DFT results

| Compound | Symmetry | Method | Result |
|---|---|---|---|
| rock-salt indium arsenide | Fm-3m | LDA | density of states within about 0.2 eV of the Fermi level 0.541 states/eV per atom; mean Fermi velocity 8.885 10⁵ m/s |
| In3Al2P3As2 | R3m | PBEsol0 | calculated smallest direct gap 2.059 eV |